DFT results

Within r²SCAN, an In atom (bonded to 4 O; to 5 O without the defect; 2.19 Å from the defect) at an O vacancy (charge 0; the missing O was bonded to 1 In, 1 Ga and 2 Zn; nearest metals Ga at 1.6 Å, Zn at 1.8 Å, In at 2.2 Å, Zn at 2.6 Å and Ga at 3.5 Å) in amorphous InGaZnO4 of low density (5.53 g/cm³) (remark: not checked against measurements; a learned potential made the glass; with the core hole its sign may differ) is found to have an initial-state ΔBE(In 1s) vs. the In mean in the defect-free film of 0.48 eV and an initial-state contribution to the In 1s binding energy shift, referenced to the same atom with no defect present of 0.42 eV.